{"formula": "clean W(110) vs. a-Si3N4 bearing 4.3 NH2/nm² and 4.3 NH/nm²", "case": "initial uptake of MoCl5 after the inhibitor hexafluoroacetylacetone (enol) (100 Pa; a layer with a one-molecule gap in each cell wherever it stays), precursor at 10 Pa", "xc": "transition-state theory on rev-vdW-DF2//r2SCAN+rVV10 (no better than guessing on published processes)", "remark": "this method missed its lab check on sticking probabilities; first steps on ideal surfaces, not a film's selectivity; one patch of a glass that a learned potential made; the slab has a lower form; this approach missed its lab check on selectivity; uptake on Si3N4 is rough; uptake on W(110) may be too high", "log10 of the uptake rate on W(110) over that on Si3N4 (250 °C)": 4.8, "log10 of the uptake rate on W(110) over that on Si3N4 (400 °C)": 4.8, "log10 of the uptake rate on W(110) over that on Si3N4 (550 °C)": 4.8}